According to RPBE + defect scattering theory, P on Si's site near Si on V's site in hexagonal VSi₂ (space group No. 180) (remark: not checked against measurements; only the initial slope, as a whole at.% may add far less) has a direction-averaged residual resistivity per atomic percent in the dilute limit of 63.1 μΩ cm per at.%. At the ωB97M-V/SMD//B3LYP-D4 level, the intermediate in the aqueous cleavage of the Si-O bond of Si(OH)2-O in the ring Si(OH)2O(SiH2O)3 (a cluster model of SiO2) by water (helped by NH3) (3 further explicit waters, etchant at 1 mol/L, associative path; at this point: adduct) shows a Wiberg bond index of the Si–O bond to the leaving group of 0.54, an intrinsic atomic orbital (IAO) charge on the Si center of 1.86 e and a partial charge on the leaving oxygen from intrinsic atomic orbital analysis of -1.02 e. According to DD-r2SCAN, a substitutional iridium impurity at the titanium site in rutile TiO₂ (total magnetic moment 2 μB for q = +1 and 1 μB for q = 0) (remark: depends on the cell's size) has a (0/+) CTL above the VBM of 1.61 eV and a (0/+) CTL below the CBM of 1.87 eV. According to rev-vdW-DF2, the reaction SiH2Cl2* → SiHCl2* + H* on Si-terminated CoSi2(111) precovered with 9.0 Cl per nm² (1.12 nm² cell) (remark: not checked against measurements; the surface itself rearranges; may include a further rebuilding of the surface) has a ΔrE for separately adsorbed species of 0.78 eV. At the harmonic transition-state theory on rev-vdW-DF2 level, the elementary step *CH₃CH(CH₃)OH → *CH₃CH(CH₃)O + *H on the Si/Ti-terminated (131) facet of TiSi₂ (C54 structure, a < b < c) (remark: this method missed its lab check on barriers) shows a log10 of the forward rate coefficient in s⁻¹ at 200 °C of 9.4, a log10 of the forward rate coefficient in s⁻¹ at 300 °C of 10.0, a log10 of the forward rate coefficient in s⁻¹ at 400 °C of 10.5, a log10(k_rev/s⁻¹) at 300 °C, per site at unit coverages of 2.9 and a log10 of the reactive sticking coefficient at 300 °C of 0.0. At the ωB97X-D3(BJ) level, the reactant complex of the gas-phase abstraction Ru(cymene)(chd) + CH3 → Ru(cyclo[CH2CHCHCHCHCH])(cymene) + CH4 (doublet; chd: 1,3-cyclohexadiene, cymene: p-cymene) shows a C–H separation for the bond that undergoes scission in the reaction of 1.10 Å, a C-H Mayer bond order (bond broken by the reaction) of 0.93, a r(C–H) for the bond made in the reaction of 3.05 Å and a Mayer bond index of the C-H bond that the reaction creates of 0.00. According to optB88-vdW//rev-vdW-DF2, the reaction Ni(tmeda)Cl2* + O* → Ni(CH3N(CH3)CH2CHN(CH3)CH3)Cl2* + OH* on Ni(111) (tmeda: tetramethylethylenediamine) (remark: the same calculation in rev-vdW-DF2 missed its lab check; the barrier may be far too high, as the path may not begin at the reactant's lowest pose; only an estimate, as no saddle converged) has an activation barrier with respect to the separately adsorbed reactants of 1.96 eV. According to ωB97M-V/SMD//B3LYP-D4, the third transition state in the aqueous cleavage of the Si-O bond of Si(OSi(OH)3)2F-OSi(OH)3 (a cluster model of SiO2) by OH⁻ (3 further explicit waters, etchant at 1 mol/L, associative path; at this point: Si-O breaks) has a Wiberg bond index of the Si–O bond to the leaving group of 0.23, an intrinsic atomic orbital (IAO) charge on the Si center of 1.95 e and a partial charge on the leaving oxygen from intrinsic atomic orbital analysis of -1.02 e. At the LAK on r2SCAN geometries level, a Zn atom (bonded to 4 O; 3.69 Å from the defect) at an O vacancy with one H 2.9 Å away (charge -1; as H on metal; the missing O was bonded to 4 Zn; the metals nearest to the vacant site are Zn at 1.1 Å, Zn at 1.6 Å, Zn at 2.2 Å, Zn at 3.2 Å and Zn at 3.3 Å) in amorphous 1:1:4 indium-gallium-zinc oxide (remark: such values missed their lab check; a learned potential made the glass; metals trap two of the electrons, and in HSE06 such forms are almost never as stable as charge +1; includes a lasting rearrangement of the glass) shows a ⁶⁷Zn NMR quadrupolar coupling parameter C_Q of -23.1 MHz. At the rev-vdW-DF2 level, the band of the Al-O stretch of OH bonded to two Al (one mode per cell) at the reacting site after the step O-H* + O-SiMe2(NMe2)* → (O)2SiMe2* + HNMe2 (earlier: SiMe2(NMe2)2 binds at O-H and loses NMe2 as HNMe2) on surface-hydroxylated α-Al₂O₃(0001) with bridge-bonded OH at an areal density of 15.3 nm⁻² (1.4 nm² supercell) (remark: not checked against measurements; the product may have lower forms; less sure, as it couples to atoms that were held) shows a surface-normal component of the infrared intensity per cell of 17 km/mol. At the HISS level, V_O–F complex near the a-HfO₂/a-SiO₂ interface, model 2 (depth in a-HfO₂ = 1.0 Å, relative to interface 1) (remark: one site in one model; a lower structure may be missing; not checked against measurements) shows a fluorine binding energy (positive when bound, relative to the free atom) for EF at the top of the valence band of amorphous HfO₂ of 2.81 eV and an energy gain on capture of a free F atom (positive if bound), Fermi level at the centre of the a-HfO₂ gap of 5.99 eV. At the r2SCAN+rVV10 level, the band of the antisymmetric deformation of CH3 bonded to Ga (2 modes per cell) at the reacting site after the step AlMe2* → AlMe* + Me* (earlier: AlMe3 monomer dissociates at its bond to Me) on bare amorphous InGaZnO4 (1.2 nm² cell) (remark: such values missed their lab check in r2SCAN+rVV10; one small patch, and a learned potential made the glass; the product may have lower forms) shows a harmonic wave number of the lowest-energy mode in the band of 1440 cm-1 and a maximum harmonic wavenumber among the band's modes of 1447 cm-1.